DFT results

crystal; symmetry; system; functional; remark; result
2H-AlN; -; germanium substituting for aluminum complexed with a vacant nitrogen site (Ge_{Al}–Va_{N}), charge -3, spin 1/2, about Cs symmetry, nucleus: Ge with 3 Al at 2.34 to 2.37 Å, part of the defect and with the most spin; DD-PBE0 on HSE06 geometries; -; "e²qQ/h of ⁷³Ge -107 MHz; N↑ − N↓ in the atom's Voronoi cell 0.382 electrons"
wurtzite ZnO with Al on 4.17% of the cation sites and compensating vacancies on 2.08% of the cation sites; -; stress-free, one quasi-random Zn45Al2O48 cell, lowest unconstrained path found for polarization reversal in 48 formula units; DFT (r2SCAN); not checked against measurements; ferroelectric switching barrier 47.7 meV per formula unit
Mo(CO)6 adsorbed on bare β-Si3N4(0001); -; coverage 0.67 per nm², intact; HSE06-D3//r2SCAN+rVV10; "not checked against measurements; the surface is metastable, as it has a lower form; at best metastable, as a reacted form is lower in r2SCAN+rVV10"; E_ads (negative for stable adsorption) -5.53 eV
rutile TiO₂; -; chromium substituting for titanium (Cr_{Ti}), defect charge of +2; DFT (r2SCAN); -; "⟨q_Bader⟩ over 3 O atoms at 1.7 Å from the defect centre -0.90 e; ⟨q_Bader⟩ over 2 O atoms at 2.0 Å from the defect centre -1.09 e; Bader charge of one O atom 2.2 Å from the defect center -1.10 e; ⟨q_Bader⟩ over 2 Ti atoms at 3.0 Å from the defect centre 2.33 e; Bader charge of one O atom 3.3 Å from the defect center -1.16 e; ⟨q_Bader⟩ over 3 O atoms at 3.4 Å from the defect centre -1.16 e"
NiSi; Pnma; scandium diffusion via vacancies, Ni-site species + V_Ni pair, cell setting with b < a < c; optB86b-vdW on r2SCAN geometries; "not checked against measurements; an upper bound; activation energies built on it missed their lab check"; "migration energy along [010] 2.30 eV; upper limit on the migration energy for diffusion in all three dimensions 2.89 eV; peak energy of the highest impurity–vacancy exchange step, measured from the most strongly bound impurity–vacancy pair 0.62 eV"
the reaction H2* → 2 H* on Al/Co-terminated CoAl(110) precovered with 14.3 Al per nm²; -; 0.91 nm² cell; harmonic transition-state theory on optB88-vdW//rev-vdW-DF2; "the same calculation in rev-vdW-DF2 missed its lab check on clean surfaces' barriers; an adsorbed state may be short-lived"; "log10(k1/s⁻¹), forward step, T = 200 °C 3.4; log10(k1/s⁻¹), forward step, T = 300 °C 4.5; log10(k1/s⁻¹), forward step, T = 400 °C 5.3"
Al₃GaP₄; P4̄3m; sodium substituting for aluminum (Na_{Al}), chemically ordered alloy; hybrid DFT (HSE06); a charge may not be stable; "charge-state transition level (+1/0) referenced to the VBM 0.37 eV; charge-state transition level (+1/0) under the CBM 1.94 eV; charge-state transition level (0/−1) referenced to the VBM 0.58 eV; charge-state transition level (0/−1) under the CBM 1.73 eV"
lone Si atom on a substrate-free monolayer of hexagonal BN with one vacant B site; -; -; transition-state theory on HSE06-D3(BJ) on r2SCAN+rVV10 geometries; "not checked against measurements; only between two bound sites, not for getting free; leaving the opening costs more; rough, by a factor of ten or more; no tunnelling"; "log₁₀(k/s⁻¹) for through-sheet barrier crossing from the landing site at 25 °C -26.5; log₁₀(k/s⁻¹) for through-sheet barrier crossing from the landing site at 400 °C -4.5"
amorphous In-Ga-Zn oxide (In:Ga:Zn = 1:1:2); -; "Zn atom (bonded to 3 O and 1 H; to 4 O without the defect; 1.81 Å from the defect) at an O vacancy holding one H (charge +1; as H on metal; the missing O was bonded to 1 In and 2 Zn; nearest metals Zn at 1.9 Å, Zn at 1.9 Å, In at 2.8 Å, Ga at 3.2 Å and Ga at 3.4 Å)"; HSE06 on r2SCAN geometries; "such values missed their lab check; a learned potential made the glass"; ⁶⁷Zn quadrupolar coupling constant C_Q 22.3 MHz
PtO–acac bond cleavage in PtO(acac)*, leaving PtO* and acac*, on Pt(111); -; acac: acetylacetonate; rev-vdW-DF2; -; "length of the breaking Pt-O bond in the transition state 2.09 angstrom; ν_imag of the transition state (magnitude, slab frozen) 212 cm-1; net atomic Bader charges summed over the adsorbate in the transition state -0.03 e; ZPE difference between transition state and initial state -0.05 eV"
4L GaS (AbbA/BaaB/AccA/CaaC); -; stacking listed bottom to top, anions in uppercase; rev-vdW-DF2; not checked against measurements; "a (constrained to the monolayer lattice constant aML) 3.600 angstrom; out-of-plane potential difference (top minus bottom, in vacuum) -16.6 mV; out-of-plane dipole moment per unit area P_2D (positive upward) -0.147 pC/m"
otherwise H-covered Si(111); -; band of the bend of SiH bonded to two Cl and Si (2 modes per cell) at the reacting site after the step SiHCl3(g) → SiHCl2* + Cl* (at two neighbouring top atoms (bare Si and bare Si)), 1.2 nm² cell; r2SCAN+rVV10; the product may have lower forms; "minimum harmonic wavenumber among the band's modes 758 cm-1; max. harmonic freq. in the band 780 cm-1; harmonic vibrational wavenumber for light polarised along the surface normal 763 cm-1; harmonic vibrational frequency (E ∥ surface) 775 cm-1"
α-cristobalite SiO2(101) with 4.9 F per nm²; -; "C atom (bonded to 3 H and N; C-N 1.45 Å; one of 3 alike) of intact adsorbed Hf(NEtMe)4, coverage 0.61 per nm²"; r2SCAN ΔSCF on r2SCAN+rVV10 geometries; not checked against measurements; "core-level C 1s binding-energy shift relative to C bonded to 3 H and N in gaseous Hf(NEtMe)4, a mean over 4 such atoms 0.39 eV; ΔBE_initial(C 1s) vs. C bonded to 3 H and N in gas-phase Hf(NEtMe)4, 4-atom mean 1.02 eV; final-state (screening) contribution to the C 1s core-level shift relative to C bonded to 3 H and N in gaseous Hf(NEtMe)4, a mean over 4 such atoms -0.63 eV"
aqueous cleavage of the Si-Sb bond of Si(OH)3-SbH2 (a cluster model of antimony-doped silicon) by HF; -; 3 added explicit waters, c(etchant) = 1 mol/L, along the associative path; ωB97M-V/SMD//B3LYP-D4; this method missed its lab check; "in vacuo electronic energy contribution to the free energy of activation at 25 °C 26.8 kJ mol⁻¹; solvation part of ΔG_act (continuum model, T = 25 °C) -33.3 kJ mol⁻¹; ΔZPVE term in ΔG‡ (25 °C) 6.4 kJ mol⁻¹; thermal enthalpy term in the activation free energy at 25 °C -2.6 kJ mol⁻¹; ΔG‡ − ΔH‡ at 25 °C (entropic term, −TΔS‡) 56.9 kJ mol⁻¹"
isolated W adatom on Ta(110) whose top layer contains Pd at a fraction of 1/4; -; -; r2SCAN+rVV10; "this method missed its lab check on metal adatoms; the added element's arrangement is assumed"; adatom adsorption energy, E_ads = E(slab+atom) − E(slab) − E(atom) -6.150 eV
gas-phase ligand exchange Ir(cod)Cp + Al(CH3)3 → Ir(CH3)(cod) + Al(CH3)2Cp; -; cod: 1,5-cyclooctadiene; PBE0-D3(BJ)//ωB97X-D3(BJ); "not checked against measurements; the saddle lies below the separated products; part of the path wasn't followed, so the barrier may be higher"; singlet TS enthalpy relative to isolated reactants (T = 298 K) 33.8 kJ mol⁻¹
GaN with Si₃N₄ films on its polar faces; -; "Si atom (bonded to 4 N at 1.72 to 1.82 Å; 3.0 Å from the defect's centre; 4.1 Å into the amorphous Si3N4 from the interface at the Ga face (0001) of GaN) at an N vacancy (charge +3; 5.1 Å into the amorphous Si3N4 from the interface at the Ga face (0001) of GaN) in a stack"; HSE06 ΔSCF; "atoms' shifts narrowly missed their lab check; one small model of the interface; includes a wider rearrangement of the stack; a lower structure may be missing; the frozen core made Si's shifts 12% too large in test molecules"; defect-induced shift in the Si 2p binding energy of the same atom 1.61 eV
MoC; P6̄m2; iridium diffusion via vacancies, on the C sublattice, in a pair with one C vacancy; RPBE on r2SCAN geometries; "not checked against measurements; may not be converged with the cell's size; the host rearranges differently round the pair and the lone vacancy"; solute–vacancy binding enthalpy at 0 K (positive when the pair is bound) 1.14 eV
CdMg₃Te₄; P4̄3m; silver substituting for magnesium (Ag_{Mg}), chemically ordered alloy; hybrid DFT (HSE06); -; PL band width W(300 K) for electron capture by the 0 state 0.26 eV
reaction of Ir(EtCp)(CO)2 with NH₂ in the gas phase to form Ir(cyclo[C(CH₂CH₂)CHCHCHCH])(CO)₂ + NH₃; -; -; ωB97M-V//ωB97X-D3(BJ); -; "Eckart tunneling correction factor for the highest transition state at 100 °C 10; Eckart tunneling correction factor for the highest transition state at 200 °C 4.1; Eckart tunneling correction factor for the highest transition state at 300 °C 2.6; Eckart tunneling correction factor for the highest transition state at 400 °C 2"
interstitial H near the orthorhombic HfO₂(100)/amorphous SiO₂ interface; -; distance to interface 1 = 1.8 Å, in a-SiO₂, CN(O) = 1 at q = +1, CN(Si) = 1 at q = -1; TASK; "one site in one model; the H stays a proton, with its electrons on the stack's own atoms; the same calculation in HSE06 missed its lab check"; effective U for charge state 0 -3.53 eV
amorphous oxide with a metal composition of In:Ga:Zn = 5:1:3; -; "O atom (of a hydroxyl; neighbours Zn at 2.04 Å (which has 4 O), Zn at 2.04 Å (4 O), In at 2.26 Å (6 O); H at 0.978 Å; 0.98 Å from the defect) at interstitial H (charge -1; as a hydroxyl; nearest metals Zn at 2.6 Å, In at 2.6 Å, Ga at 2.6 Å, Zn at 2.6 Å and Ga at 2.7 Å)"; r2SCAN ΔSCF; "a learned potential made the glass; it may ionize in a larger cell; metals trap two of the electrons, and in HSE06 such forms are almost never as stable as charge +1; includes a lasting rearrangement of the glass; without the cell's charged background, about 0.2 eV higher per unit of positive charge"; O 1s core-level shift (CLS) from the mean O binding energy in the pristine film 1.08 eV
hydroxylated α-Al₂O₃(0001), with 15.3 bridging OH per nm²; -; reaction O-H* + PCl3 → O-PCl2* + HCl (first ligand exchange), lateral cell size 1.37 nm²; r2SCAN+rVV10; not checked against measurements; "initial-state adsorption energy ΔE_ads (negative if energetically favourable) -0.59 eV; overall reaction energy ΔE (isolated reactants → isolated products) -0.48 eV; reaction energy from separated reactants to separated products at the most favorable site found -0.61 eV; reaction energy ΔEr before product desorption, referenced to the separated reactants -1.12 eV; desorption energy E_des of the gaseous product 0.64 eV"
ZrHfO₄; Pc; scandium substituting for hafnium complexed with a vacant oxygen site (Sc_{Hf}–Va_{O}), polar orthorhombic phase, Hf and Zr in alternate (001) planes, charge +2, spin 1/2, on the O site with 2 Hf and 1 Zr at a mean 2.11 Å, about C1 symmetry, nucleus: Sc with 6 O at 2.05 to 2.24 Å, part of the defect, 2.24 Å from the atom with the most spin; hybrid DFT (HSE06); "not checked against measurements; the sign means little, as η is near 1"; "e²qQ/h of ⁴⁵Sc -31.9 MHz; EFG asymmetry (Vxx − Vyy)/Vzz 0.92"
bare β-Mo₂N-type tetragonal W₂N(001); -; ordered monolayer of the thiol C12H26S (R-SH → RS* + ½ H2, R = dodecyl), packing density 3.64 molecules/nm², 2 per supercell; r2SCAN+rVV10 on rev-vdW-DF2 geometries; "not checked against measurements; the uncoated surface has a lower, rebuilt form"; ΔE_rxn per molecule (vs uncoated surface + gas, negative if favourable) -3.38 eV
non-crystalline In-Zn oxide of metal composition In:Zn = 1:5; -; "O atom (bonded to 2 In and 2 Zn; 3.34 Å from the defect) at interstitial H (charge +1; as a hydroxyl; nearest metals Zn at 2.2 Å, Zn at 2.4 Å, Zn at 2.5 Å, Zn at 2.6 Å and Zn at 3.0 Å)"; LAK on r2SCAN geometries; "such values missed their lab check; a learned potential made the glass; includes a lasting rearrangement of the glass"; ¹⁷O quadrupolar coupling constant C_Q -2.31 MHz
VSi2; P6222; O trapped at a vacancy of Si, O next to 1 Si and 2 V; DFT (r2SCAN); not checked against measurements; "interstitial O–vacancy binding energy without zero-point correction (positive = attractive) 1.99 eV; binding energy Eb between the vacancy and the O interstitial (zero-point vibrations included, positive if binding is favourable) 2.02 eV"
HF₂⁻-induced splitting of SiF₃-Ge(GeH₃)₃ (SiGe model cluster) at its Si–Ge bond under aqueous conditions; -; 3 added explicit waters, c(etchant) = 1 mol/L, along the associative path; LC-ωPBE-D3(BJ)/SMD//B3LYP-D4; "this method missed its lab check; in ωB97M-V/SMD it lies below a neighboring minimum, so is no barrier from that side"; Gibbs free energy of the fourth transition state (H transfer) relative to the separated reactants at 25 °C 2.1 kJ mol⁻¹
C; Fd3̄m; substitutional magnesium atom complexed with a substitutional oxygen atom (Mg_{C}–O_{C}), charge 0, spin 1, about Cs symmetry, nucleus: O with 2 C at 1.42 Å and 1 Mg at 1.73 Å, part of the defect, 2.08 Å from the atom with the most spin; hybrid DFT (HSE06); the ground state is unsure; p-orbital spin population in the atom's PAW sphere 0.066 electrons
Ca-doped wurtzite ZnO with Ca on 25% of cation sites; -; +1% biaxially strained (0001) film, disorder represented by a single Zn₃₆Ca₁₂O₄₈ SQS, concerted polarization flip through the flat-layered hexagonal structure; HSE06 on r2SCAN+rVV10 geometries; not checked against measurements; ferroelectric switching barrier 157.3 meV per formula unit
ZrSiO4; I41/amd; Al on Si's site next to F on O's site, charge -1, spin 1/2, about Cs symmetry, nucleus: Al with 3 O at 1.70 to 1.71 Å and 1 F at 1.74 Å, part of the defect, 3.86 Å from the atom with the most spin; DD-PBE0 on HSE06 geometries; -; N↑ − N↓ in the atom's Voronoi cell 0.001 electrons
bare CoSi2(111), ending in a Si-Co-Si trilayer; -; ordered monolayer of the phosphonic acid C12H27O3P (R-PO(OH)2 → RPO3H* + ½ H2, R = dodecyl), packing density 3.28 molecules/nm², 2 per supercell; BEEF-vdW on rev-vdW-DF2 geometries; "this kind of calculation missed its lab check; such changes were mostly too negative"; work function shift ΔΦ on coating -1.11 eV